{"formula": "ordered Nb₂In₀.₅Ga₀.₅B", "sg": "No. 187", "xc": "r²SCAN", "reflectance (λ = 450 nm) [%]": 49, "reflectance (λ = 550 nm) [%]": 45, "reflectance (λ = 633 nm) [%]": 46, "reflectance (λ = 650 nm) [%]": 46}
{"formula": "Fe₄P₁₂Y", "sg": "No. 204", "xc": "r²SCAN", "average partial charge on yttrium by Bader partitioning [e]": 1.85, "average partial charge on iron by Bader partitioning [e]": 0.26, "average partial charge on phosphorus by Bader partitioning [e]": -0.24}
{"formula": "Co₆Ga₅Hf", "sg": "No. 65", "xc": "r²SCAN", "average atomic basin volume of hafnium from Bader analysis [Å³]": 12.1, "average atomic basin volume of cobalt from Bader analysis [Å³]": 12.6, "average atomic basin volume of gallium from Bader analysis [Å³]": 12.1}
{"formula": "C₂₆H₄₆O₄", "sg": "No. 2", "xc": "r2SCAN+rVV10", "K0 [GPa]": 14}
{"formula": "MoFe3", "sg": "P4/mmm", "xc": "r2SCAN + spin-orbit coupling", "spin-only saturation magnetization μ₀M_s [T]": 1.60}
{"formula": "BNb₃P", "sg": "No. 63", "xc": "r²SCAN", "Im ε_inter at ħω = 3 eV": 18, "Im ε_inter at ħω = 5 eV": 11}
{"formula": "potassium tetracyanopalladate (K₂Pd(CN)₄)", "sg": "No. 14", "xc": "r²SCAN", "E_f [eV per atom]": -0.18}
{"formula": "O₈SnTaTi₂", "sg": "No. 65", "xc": "r2SCAN+U", "K0 [GPa]": 228}
{"formula": "AgCuSn₄", "sg": "No. 15", "xc": "r²SCAN", "plasma frequency ωp [eV]": 5.15, "root-mean-square Fermi velocity [×10⁵ m/s]": 7.86, "product of electrical resistivity ρ and carrier mean free path λ [×10⁻¹⁶ Ω m²]": 15.8, "plasma frequency along the direction where it is lowest [eV]": 3.94, "largest principal value of ωp [eV]": 6.44, "ρ0λ along the best axis [×10⁻¹⁶ Ω m²]": 10.6}
{"formula": "SnGeSiO6", "sg": "P312", "xc": "r2SCAN shifted to the HSE06 gap", "n(0)": 1.88, "high-frequency relative permittivity": 3.55, "refractive index at 589 nm": 1.91, "long-wavelength Δn": 0.030, "birefringence Δn at 589 nm": 0.028, "νd": 51}
{"formula": "GeRh₄Sb₃", "sg": "No. 6", "xc": "r²SCAN", "shortest Rh–Ge bond length [angstrom]": 2.45, "shortest Rh–Sb bond length [angstrom]": 2.56}
{"formula": "C16H8F6O2", "sg": "P21/c", "xc": "r2SCAN+rVV10", "E_hull [meV atom⁻¹]": 293, "atomization energy per atom [eV per atom]": 5.29, "mass density [g cm⁻³]": 1.78}
{"formula": "Au₃FePd₆", "sg": "No. 11", "xc": "r²SCAN", "local magnetic moment on Fe [μ_B]": 3.57}
{"formula": "Ca₃Cm₂Sb₃O₁₄", "sg": "No. 2", "xc": "r²SCAN", "electronic density of states at the Fermi level N(EF) [per eV per atom]": 0.049}
{"formula": "Ni2AsTe", "sg": "P-6m2", "xc": "r²SCAN", "absorption cross section per unit volume of a small sphere in water from 400 to 700 nm [μm²/μm³]": 24, "absorption cross section per unit volume of a small sphere in water from 700 to 1350 nm [μm²/μm³]": 3.8}
{"formula": "Ag₂BeSe₄Sn", "sg": "No. 121", "xc": "r2SCAN+rVV10", "K0 [GPa]": 59}
{"formula": "ScMnPd2", "sg": "P4/mmm", "xc": "r2SCAN + spin-orbit coupling", "MAE density [MJ/m³]": 0.89, "magnetic anisotropy energy (MAE) [meV per magnetic atom]": 0.36}
{"formula": "FeGa₄Rh₃", "sg": "No. 123", "xc": "r²SCAN", "average atomic basin volume of iron from Bader analysis [Å³]": 12.3, "average atomic basin volume of rhodium from Bader analysis [Å³]": 16.2, "average atomic basin volume of gallium from Bader analysis [Å³]": 11.4}
{"formula": "AlPt₅Sc", "sg": "No. 123", "xc": "r²SCAN", "average atomic basin volume of scandium from Bader analysis [Å³]": 9.2, "average atomic basin volume of platinum from Bader analysis [Å³]": 19.7, "average atomic basin volume of aluminum from Bader analysis [Å³]": 4.3}
{"formula": "Ga₅Pd₃Sc₂", "sg": "No. 36", "xc": "r²SCAN", "(ρλ)_max (worst transport axis) [×10⁻¹⁶ Ω m²]": 54.2}
{"formula": "C₄H₁₇N₂O₁₂P₃Zn₂", "sg": "No. 7", "xc": "r2SCAN+rVV10", "K0 [GPa]": 38}
{"formula": "MgSn₅Te₆", "sg": "No. 12", "xc": "r2SCAN+rVV10", "E_f [eV per atom]": -0.39}
{"formula": "KO₅VZr", "sg": "No. 15", "xc": "r²SCAN", "m*_DOS (electrons) [m_e]": 1.4, "effective density of states in the conduction band at 300 K [per cm³]": 4.3e+19, "spacing of the two lowest CBs [eV]": 0.24, "hole effective mass mh* [m_e]": 0.87, "density of states effective mass of holes [m_e]": 4.2, "VB effective density of states at 300 K [per cm³]": 2.1e+20}
{"formula": "Mg2AgAuAs2", "sg": "Pm", "xc": "r²SCAN", "average atomic basin volume of magnesium from Bader analysis [Å³]": 6.4, "average atomic basin volume of silver from Bader analysis [Å³]": 23.9, "average atomic basin volume of gold from Bader analysis [Å³]": 28.1, "average atomic basin volume of arsenic from Bader analysis [Å³]": 27.8}